triclinic Cu2ZnCdGa2S6 (P1, No. 1), (001) biaxial strain, ε = +1.2%; PET-OMAD-S (machine-learned potential); strain energy: 2.568 meV/atom; mean in-plane stress (negative in compression): 1.738 GPa
Ag10AlCd (C2/m), -2.25% biaxial strain in the (010) plane; PET-OMAD-S (machine-learned potential); strain energy: 8.912 meV/atom; mean in-plane stress (negative in compression): -3.812 GPa
Mg4Sc6HfZr (I4/mmm), -2% biaxial strain in the (001) plane; r²SCAN (remark: doubtful); strain energy: 3.038 meV/atom
monoclinic CdZrSi2O7 (C2, No. 5), under uniaxial strain of -4.5% in the [100] direction; MACE-MPA-0 (machine-learned potential); strain energy: 13.38 meV/atom; uniaxial normal stress (compression negative): -7.391 GPa
rhombohedral Ba3Sc4O9 (R-3, No. 148), (0001) biaxial strain, ε = -3%; r²SCAN; strain energy: 26.92 meV/atom; mean in-plane stress (negative in compression): -9.860 GPa
CrCu2ZnN (P4/mmm), -4.5% biaxial strain in the (001) plane; LDA; strain energy: 54.34 meV/atom; mean in-plane stress (negative in compression): -19.88 GPa
InGaAl3Sb5 (R3m), -1.5% biaxial strain in the (0001) plane; r²SCAN; strain energy: 5.138 meV/atom; mean in-plane stress (negative in compression): -1.831 GPa
CsCl-type FeSi, (111) biaxial strain, ε = +1.5%; PET-MAD-S 1.6 (machine-learned potential); strain energy: 6.848 meV/atom; mean in-plane stress (negative in compression): 7.023 GPa
GaAl5P6 (P31m), +1% uniaxial strain along [11-20]; SevenNet-l3i5 (machine-learned potential); strain energy: 0.735 meV/atom; uniaxial normal stress (compression negative): 1.133 GPa
Zr3TaC2N2 (R-3m), -1% biaxial strain in the (0001) plane; PET-OMat-S (machine-learned potential); strain energy: 3.469 meV/atom; mean in-plane stress (negative in compression): -4.644 GPa
rhombohedral Ga4In3P5As2 (R3m, No. 160), (0001) biaxial strain, ε = +1.5%; GGA-PBEsol; strain energy: 4.518 meV/atom; mean in-plane stress (negative in compression): 2.123 GPa
monoclinic Lu2AlNbO7 (Cm, No. 8), (001) biaxial strain, ε = +0.8%; MACE-MPA-0 (machine-learned potential); strain energy: 1.152 meV/atom; mean in-plane stress (negative in compression): 1.588 GPa
hexagonal LaCuPb (P6_3mc, No. 186), (10-10) biaxial strain, ε_∥ = +1.5%, ε_⊥ = 0; PET-OMAD-S (machine-learned potential); strain energy: 4.502 meV/atom; mean in-plane stress (negative in compression): 1.904 GPa
tetragonal TiMo5Ir2 (P-4m2, No. 115), under uniaxial strain of +4.5% in the [100] direction; MACE-MPA-0 (machine-learned potential); strain energy: 24.73 meV/atom; uniaxial normal stress (compression negative): 11.56 GPa
ZrSnSSe3, two-dimensional structure, uniaxially strained in-plane by +1%, normal to a shortest lattice vector; MACE-MPA-0 (machine-learned potential); strain energy: 0.589 meV/atom; σ_2D (uniaxial, tensile positive): 0.440 N/m
triclinic C3H5N9 (P-1, No. 2), (001) biaxial strain, ε = +3%; rVV10; strain energy: 2.281 meV/atom; mean in-plane stress (negative in compression): 1.190 GPa
tetragonal Mo2Al3 (I4/mmm, No. 139), (001) biaxial strain, ε = +1.2%; PET-MAD-S 1.6 (machine-learned potential); strain energy: 3.779 meV/atom; mean in-plane stress (negative in compression): 3.267 GPa
Sn2Ge5Se7 (R-3m), -1.5% biaxial strain in the (0001) plane; GGA-PBEsol; strain energy: 3.314 meV/atom; mean in-plane stress (negative in compression): -1.409 GPa
triclinic C4H4GaI3N2 (P-1, No. 2), (001) biaxial strain, ε = +1.6%; r2SCAN+D3(BJ); strain energy: 0.474 meV/atom; mean in-plane stress (negative in compression): 0.214 GPa
tetragonal CrCo7 (P4/mmm, No. 123), (001) biaxial strain, ε_∥ = +3%, ε_⊥ = 0; MEAM (force field); strain energy: 25.48 meV/atom; mean in-plane stress (negative in compression): 11.43 GPa
monoclinic HfTa4C3N (Cm, No. 8), under uniaxial strain of +1% in the [100] direction; PET-OMAD-S (machine-learned potential); strain energy: 1.274 meV/atom; uniaxial normal stress (compression negative): 3.332 GPa
monoclinic Pb6CdSnSe8 (P2/m, No. 10), under uniaxial strain of -1.5% in the [100] direction; GGA-PBEsol; strain energy: 0.949 meV/atom; uniaxial normal stress (compression negative): -0.714 GPa
monoclinic Sr2LuBiO6 (C2/m, No. 12), (010) biaxial strain, ε = -0.8%; r²SCAN; strain energy: 1.931 meV/atom; mean in-plane stress (negative in compression): -2.329 GPa
trigonal Cd3Zn5S6Te2 (P3m1, No. 156), (0001) biaxial strain, ε = +0.8%; SevenNet-0+D3(BJ) (machine-learned potential); strain energy: 0.912 meV/atom; mean in-plane stress (negative in compression): 0.763 GPa
tetragonal PtPd2Cu9 (P4/mmm, No. 123), [100] axis strained by -3%, remaining dimensions unchanged; EAM (force field); strain energy: 5.611 meV/atom; uniaxial normal stress (compression negative): -5.133 GPa
rhombohedral MnCo4Te6 (R-3, No. 148), (0001) biaxial strain, ε = -2%; PET-OMat-S (machine-learned potential) (remark: not the ground state); strain energy: 5.218 meV/atom; mean in-plane stress (negative in compression): -2.147 GPa
trigonal Ru4IrCo (P3m1, No. 156), under uniaxial strain of -2.4% in the [11-20] direction; PET-OMat-S (machine-learned potential); strain energy: 11.04 meV/atom; uniaxial normal stress (compression negative): -11.38 GPa
cubic BaZrO3, (110) biaxial strain, ε = -3%; rigid-ion Morse (force field); strain energy: 31.08 meV/atom; mean in-plane stress (negative in compression): -11.85 GPa
orthorhombic Au3Ag4 (Immm, No. 71), under uniaxial strain of +0.75% in the [100] direction; EAM (force field); strain energy: 0.315 meV/atom; uniaxial normal stress (compression negative): 0.780 GPa
orthorhombic BiN2F5 (Immm, No. 71), (100) biaxial strain, ε_∥ = +3%, ε_⊥ = 0; rev-vdW-DF2; strain energy: -0.777 meV/atom; mean in-plane stress (negative in compression): 0.410 GPa
BaIrF6 (R-3m), +3% uniaxial strain along [11-20]; SevenNet-0 (machine-learned potential); strain energy: 1.084 meV/atom; uniaxial normal stress (compression negative): 0.751 GPa
monoclinic C6H9N3S2 (P2_1, No. 4), (001) biaxial strain, ε = -2.4%; r2SCAN+D3(BJ)-ATM; strain energy: 0.739 meV/atom; mean in-plane stress (negative in compression): -0.384 GPa